{"formula": "H-terminated Si(100)-(2×1) (one H per dimer atom)", "case": "band of the torsion of CH3 bonded to C (2 modes per cell) at the reacting site after the step Si-H* + Mo(NtBu)2(NMe2)2 → Si-Mo(NtBu)2(NMe2)* + HNMe2, in-plane cell area of 1.2 nm²", "xc": "r2SCAN+rVV10", "remark": "the product may have lower forms", "harmonic wavenumber (intensity-weighted mean) [cm-1]": 302, "harmonic wavenumber with D in place of H [cm-1]": 220}
{"formula": "amorphous gallium zinc oxide with an atomic Ga:Zn ratio of 1:2", "case": "Ga atom (with a share of the trapped electrons; neighbours O at 1.84, 1.89 and 1.96 Å; nearest metal Zn at 2.52 Å; 1.59 Å from the defect) at an O vacancy holding one H (charge -1; as H on metal; the missing O was bonded to 1 Ga and 2 Zn; nearest metals Zn at 1.4 Å, Ga at 1.6 Å, Zn at 2.3 Å, Zn at 3.2 Å and Zn at 3.3 Å)", "xc": "r2SCAN ΔSCF", "remark": "not checked against measurements; a learned potential made the glass; metals trap two of the electrons, and in HSE06 such forms are almost never as stable as charge +1; without the cell's charged background, about 0.2 eV higher per unit of positive charge", "core-level Ga 2p binding-energy shift (relative to its element's mean in the defect-free film) [eV]": -1.00}
{"formula": "amorphous-phase ZrO₂", "case": "reaction Zr-O + CH3OH → Zr-OCH3 + H-O of one molecule with one Zr-O bond, single 2.02 Å bond picked for low TS energy, attacked Zr 6-fold coordinated by O, leaving O 3-fold coordinated by Zr with its other bonds at 130° and 132° to this one", "xc": "PBE0-D3(BJ) on r2SCAN+rVV10 geometries", "remark": "the same calculation in r2SCAN+rVV10 missed its lab check on reaction energies; a learned potential made the glass; other bonds change too; the search is unsure in glasses with a metal; the attacked bond doesn't fully break", "reaction energy (from the free gas and the empty glass, negative if favourable) [eV]": 0.30}
{"formula": "3C-CSi", "sg": "F-43m", "case": "Be on the Si site (BeSi), net spin moment: 1 μB for charge -1, 0 μB for charge -2", "xc": "HISS", "remark": "this method missed its lab check", "transition level above valence band (-1/-2) [eV]": 1.58, "transition level below conduction band (-1/-2) [eV]": 1.17, "expt.": "CSi (phase not stated): defect level above the valence band 0.42 eV (for Be, Hall mobility, acceptor, one of two levels of double acceptor, simplified analysis, Hall measurements)"}
{"formula": "a single Bi adatom at an A step (with a square microfacet) of Cu(111)", "xc": "transition-state theory on r2SCAN+rVV10", "remark": "this method missed its lab check on barriers; only a scale, as the barrier is under 3 kT", "rate per path of hopping on the terrace (25 °C) [s⁻¹]": 1.8e+11, "rate per path of hopping on the terrace (100 °C) [s⁻¹]": 2.6e+11, "rate per path of hopping on the terrace (250 °C) [s⁻¹]": 3.9e+11, "rate per path of hopping on the terrace (400 °C) [s⁻¹]": 4.9e+11}
{"formula": "zinc-blende GaP", "sg": "F-43m", "case": "N on P's site next to O on P's site, charge 0, Cs symmetry", "xc": "HSE06 at r2SCAN's lattice", "mean distance from O to 3 Ga neighbours (for the defect's O, 64-site cell, one k-point) [Å]": 1.997, "mean distance from N to 4 Ga neighbours (for the defect's N, 64-site cell, one k-point) [Å]": 2.041}
{"formula": "Zr substituting for Si near the interface of orthorhombic-phase Hf₀.₅Zr₀.₅O₂(100) on amorphous SiO₂", "case": "layer: amorphous SiO₂, distance from interface 1: 1.5 Å, bonded atoms: 4 O", "xc": "TASK", "remark": "one site in one model; the same calculation in HSE06 missed its lab check", "transition level above valence band of orthorhombic Hf0.5Zr0.5O2 (0/-1) [eV]": 5.05}
{"formula": "Al(N(CH₃)₂)2Cl adsorbed on the Al/Ru-terminated RuAl(110) surface", "xc": "rev-vdW-DF2", "shortest bond from adsorbate Al to surface Ru [Å]": 2.62, "shortest bond from adsorbate Al to surface Al [Å]": 2.73, "shortest bond from adsorbate N to surface Ru [Å]": 2.28, "Al-N bond length within the adsorbate [Å]": 1.90, "longest C-N bond length within the adsorbate [Å]": 1.48, "Al-Cl bond length within the adsorbate [Å]": 2.18}
{"formula": "a-In–Ga–Zn–O with cation ratio In:Ga:Zn = 1:4:1", "case": "Ga atom (with a share of the trapped electrons; neighbours O at 1.90, 1.95 and 1.97 Å; nearest metal Ga at 2.46 Å; 1.67 Å from the defect) at an O vacancy (charge 0; the missing O was bonded to 3 Ga; nearest metals Ga at 1.4 Å, Ga at 1.7 Å, Ga at 2.0 Å, Ga at 3.3 Å and Ga at 3.7 Å)", "xc": "r2SCAN ΔSCF", "remark": "not checked against measurements; a learned potential made the glass; includes a lasting rearrangement of the glass", "core-level Ga 2p binding-energy shift (relative to its element's mean in the defect-free film) [eV]": 0.15}
{"formula": "decomposition of chemisorbed or physisorbed SiFI to surface-bound SiI and F on Co/Si-terminated CoSi₂(110)", "xc": "harmonic transition-state theory on rev-vdW-DF2", "remark": "this method missed its lab check on barriers", "log10 of the forward rate constant in s⁻¹ (200 °C)": 3.9, "log10 of the forward rate constant in s⁻¹ (300 °C)": 5.4, "log10 of the forward rate constant in s⁻¹ (400 °C)": 6.5, "log10 of the backward rate constant in s⁻¹ (300 °C, per site at unit coverages)": 4.5}
{"formula": "bare AlN(10-10)", "case": "band of the antisymmetric Al-N stretch of N bonded to three Al and Si (mixed with the skeletal bend at Al bonded to four N; the higher in wavenumber of 2 such; 2 modes per cell) at the reacting site after the step SiMe3(NMe2) → SiMe3* + NMe2*, in-plane cell area of 0.9 nm²", "xc": "r2SCAN+rVV10", "remark": "not checked against measurements; the product may have lower forms", "infrared intensity (per cell, field normal to the surface) [km/mol]": 0.0}
{"formula": "gaseous In(CH3N(CH3)NH)(CH3)2", "xc": "ωB97X-D3(BJ)", "dipole moment [D]": 0.45}
{"formula": "diamond(110):H", "case": "reaction NH2(g) + H* → NH3(g) (abstraction by a radical) at a surface C atom, A = 1.07 nm² per surface cell", "xc": "transition-state theory on HSE06-D3(BJ)//r2SCAN+rVV10 with a ωB97M-V cluster correction", "remark": "r2SCAN+rVV10 missed its lab check on barriers", "log10 of the rate of crossing the barrier in s⁻¹ (from the gas at 1 Torr, per free site, 700 °C)": 2.6, "log10 of the rate of crossing the barrier in s⁻¹ (from the gas at 1 Torr, per free site, 900 °C)": 2.9, "log10 of the rate of crossing the barrier in s⁻¹ (from the gas at 1 Torr, per free site, 1100 °C)": 3.1}
{"formula": "monoclinic HfO2", "sg": "P21/c", "case": "Al on Hf's site next to Al on Hf's site, charge -1, spin 1/2, about C1 symmetry, nucleus: O with 1 Al at 1.85 Å and 2 Hf at 2.17 to 2.20 Å, 2.38 Å from the atom with the most spin", "xc": "PBEsol on HSE06 geometries", "remark": "this charge is never the stable one", "isotropic ¹⁷O hyperfine coupling a [MHz]": -32.8, "axial ¹⁷O hyperfine coupling b (A∥ = a + 2b) [MHz]": -39.3, "quadrupole coupling eQVzz/h of ¹⁷O [MHz]": -2.82, "net spin on the atom (in its Voronoi cell) [electrons]": 0.251}
{"formula": "hydroxylated α-Al2O3(0001), with 15.3 bridging OH per nm²", "case": "C atom (in C10H14IrO4; bonded to H and 2 C; C-C 1.40 to 1.42 Å) of the adsorbed product of the step O-H* + Ir(acac)3 → O-Ir(acac)2* + Hacac, coverage 0.73 per nm²", "xc": "HSE06 ΔSCF on r2SCAN+rVV10 geometries", "remark": "its lab check passed, but had no case like this; the product may have lower forms", "core-level C 1s binding energy (from the vacuum level of the adsorbate-free surface, calibrated to one measured line) [eV]": 287.66}
{"formula": "dissociation of Co(CO)₄* into Co(CO)₃* and CO* on the Al/Co-terminated CoAl(110) surface precovered with 17.6 Co atoms per nm²", "case": "in-plane cell area 0.91 nm²", "xc": "r2SCAN+rVV10//rev-vdW-DF2", "remark": "the same calculation in rev-vdW-DF2 missed its lab check on clean surfaces' barriers; the energy of spin polarization is rev-vdW-DF2's; an adsorbed state may be short-lived; it may split as it lands; the slab's lower magnetic state isn't used; may be off by tenths of an eV, from the treatment of spin", "activation barrier from the adsorbed reactant [eV]": 0.20}
{"formula": "H₂O(ads) → OH(ads) + H(ads) on MeCp-covered Rh(111) (1.9 MeCp/nm²)", "case": "in-plane cell area 1.57 nm²", "xc": "r2SCAN+rVV10//rev-vdW-DF2", "remark": "the same calculation in rev-vdW-DF2 missed its lab check on clean surfaces' barriers; the slab's lower magnetic state isn't used", "activation barrier from the adsorbed reactant [eV]": 0.72, "reverse activation barrier from the separately adsorbed products [eV]": 0.99, "energy of the transition state relative to the gas-phase reactant [eV]": 0.24}
{"formula": "vapor-phase GeH₂ insertion into a bond of WO₂Cl₂ producing WO₂(GeH₂Cl)Cl", "xc": "transition-state theory with Eckart tunneling on ωB97M-V//ωB97X-D3(BJ)", "remark": "this method missed its lab check on rates; in ωB97M-V at 300 °C it's limited by collisions, so only an upper bound; overstated, as the saddle lies below the reactants; may be far slower at low pressure", "log10 of the reaction probability per collision (100 °C, high-pressure limit)": 0.0, "log10 of the reaction probability per collision (200 °C, high-pressure limit)": 0.0, "log10 of the reaction probability per collision (300 °C, high-pressure limit)": 0.0, "log10 of the reaction probability per collision (400 °C, high-pressure limit)": 0.0}
{"formula": "a-SiO₂ (4.1 OH/nm²)", "case": "band of the C-C stretch of CH bonded to two C and Ru (mixed with the bend of CH bonded to two C and Ru; 3 modes per cell) at the reacting site before the step O-H* + O-Ru(EtCp)* → (O)2Ru* + EtCpH (earlier: Ru(EtCp)(dmpd) binds at O-H and loses dmpd as Hdmpd; dmpd = 2,4-dimethylpentadienyl), in-plane cell area of 1.5 nm²", "xc": "rev-vdW-DF2", "remark": "not checked against measurements; one small patch, and a learned potential made the glass", "infrared intensity (per cell, field normal to the surface) [km/mol]": 2.7}
{"formula": "gaseous Sn(SiH3)", "case": "name: (silyl)tin", "xc": "binary-encounter-Bethe (BEB) theory on G0W0 levels//ωB97X-D3(BJ)", "remark": "not checked against measurements", "electron energy at the peak of the ionization cross section [eV]": 48}
{"formula": "AlGa₃P₄", "sg": "P-43m", "case": "Mg on the Al site (MgAl), ordered compound, μi set to the pure elements", "xc": "rev-vdW-DF2 with HSE06 band edges", "remark": "not checked against measurements", "formation energy with Fermi level in mid gap [eV]": 0.60, "most stable charge with Fermi level in mid gap [e]": -1}
{"formula": "single chromium atom on the ruthenium (0001) surface covered by a full monolayer of hydrogen at fcc hollow sites", "xc": "r2SCAN+rVV10", "remark": "this method missed its lab check on metal adatoms", "adsorption energy from the free atom (negative if bound) [eV]": -2.393}
{"formula": "CdTe", "case": "H–H complex (Hᵢ–Hᵢ), charge 0, D2d symmetry, local vibrational mode: the highest of 5, mainly a stretch of H-H", "xc": "r²SCAN", "harmonic wavenumber [cm-1]": 4247, "harmonic wavenumber (64-site cell, one k-point) [cm-1]": 4266, "harmonic wavenumber (D in place of H at both of the defect's H) [cm-1]": 3004}
{"formula": "zb-AlN:Sr,Hf with Sr on 8.33% and Hf on 8.33% of cation sites", "case": "relaxed lattice parameters and positions (zero stress), one Al₄₀Sr₄Hf₄N₄₈ SQS, no configurational averaging", "xc": "r2SCAN+rVV10", "remark": "the same calculation in HSE06 missed its lab check", "calculated band gap (counting any defect levels) [eV]": 2.37}
{"formula": "zb-Al₀.₇₅Sc₀.₂₅N:Mg,Hf with Mg on 2.08% and Hf on 2.08% of cation sites", "case": "relaxed lattice parameters and positions (zero stress), one Al₃₄Sc₁₂HfMgN₄₈ SQS, no configurational averaging", "xc": "PBEsol", "remark": "not checked against measurements", "energy relative to the wurtzite phase [meV per formula unit]": 102.9}
{"formula": "BP (F-43m) with Cd on 6.25% of the B sites (2.7×10²¹ cm⁻³)", "case": "periodic array of neutral dopants, at the undoped r2SCAN lattice, no spin-orbit coupling", "xc": "HSE06 on r2SCAN geometries", "remark": "not checked against measurements", "calculated band gap of the undoped host [eV]": 1.962}
{"formula": "gas-phase ion-pair formation e⁻ + SbH2(SMe) → SbH2⁻ + SMe⁺ (rearranged) + e⁻", "xc": "ωB97M-V//ωB97X-D3(BJ)", "remark": "not checked against measurements", "thermochemical threshold energy at 0 K [eV]": 8.87}
{"formula": "CNb", "sg": "Fm-3m", "case": "fully relaxed (110)[1-10] shear deformation", "xc": "PBEsol", "remark": "past the first instability in r2SCAN", "true shear stress (at 10.5% shear strain) [GPa]": 27.9, "true shear stress (at 14% shear strain) [GPa]": 33.9, "true shear stress (at 17.5% shear strain) [GPa]": 37.6, "true shear stress (at 21% shear strain) [GPa]": 38.9, "true shear stress (at 24.5% shear strain) [GPa]": 38.0}
{"formula": "a-In–Ga–Zn–O with cation ratio In:Ga:Zn = 2:1:1", "case": "O atom (bonded to 3 In and 1 Ga; 3.38 Å from the defect) at an O vacancy holding one H (charge +1; as H on metal; the missing O was bonded to 1 In, 2 Ga and 1 Zn; nearest metals Ga at 1.8 Å, Zn at 1.8 Å, In at 2.2 Å, Ga at 2.9 Å and In at 3.7 Å)", "xc": "r²SCAN", "remark": "not checked against measurements; a learned potential made the glass; without the cell's charged background, about 0.2 eV higher per unit of positive charge; with the core hole its sign may differ", "initial-state O 1s binding-energy shift (relative to its element's mean in the defect-free film) [eV]": 0.01, "initial-state O 1s binding-energy shift (relative to the same atom without the defect) [eV]": -0.15}
{"formula": "Pca2_1 Hf₀.₅Zr₀.₅O₂(111) ferroelectric capacitor with Pt(111) electrodes under short-circuit boundary conditions", "case": "6 cation planes thick, ordered alloy, fcc Pt strained to fit the film, abrupt single-domain model, polarization counted from cubic fluorite, polarized from bottom to top, with one O vacancy just under cation plane 3 from the bottom (by its place in the cubic fluorite), on a site that is threefold in the bulk, one per 45 Å², neutral cell", "xc": "RPBE on r2SCAN+rVV10 geometries", "remark": "not checked against measurements; an electrode reconstructed; includes a local reversal of the film's polarization; the defect may be spread over several sites; includes a change in the film far from the defect; includes a slide or shear of the stack; includes the electrode's rearranging", "vacancy formation energy (relative to O2 at 0 K, uncorrected) [eV]": 3.63}
{"formula": "amorphous indium gallium oxide with an atomic In:Ga ratio of 2:1", "case": "H atom (neighbours Ga at 1.75 Å (which has 5 O), Ga at 1.79 Å (3 O); nearest O at 2.43 and 2.50 Å) at an O vacancy holding one H (charge -1; as H on metal; the missing O was bonded to 2 In and 1 Ga; nearest metals Ga at 1.5 Å, In at 2.0 Å, In at 2.6 Å, In at 3.2 Å and Ga at 3.2 Å)", "xc": "LAK on r2SCAN geometries", "remark": "such values missed their lab check, which had only other elements; a learned potential made the glass; it may ionize in a larger cell; metals trap two of the electrons, and in HSE06 such forms are almost never as stable as charge +1", "quadrupole coupling C_Q of ²H [MHz]": 0.066, "field-gradient asymmetry η": 0.18}
{"formula": "hexagonal BN", "case": "B–N complex (BN–NB), at the measured lattice, charge +1, spin 1/2, about Cs symmetry, nucleus: N with 3 B at 1.41 to 1.46 Å, 2.92 Å from the atom with the most spin", "xc": "PBEsol on HSE06 geometries", "isotropic ¹⁴N hyperfine coupling a [MHz]": 1.20, "axial ¹⁴N hyperfine coupling b (A∥ = a + 2b) [MHz]": 3.10, "quadrupole coupling eQVzz/h of ¹⁴N [MHz]": -1.09, "net spin on the atom (in its Voronoi cell) [electrons]": 0.061}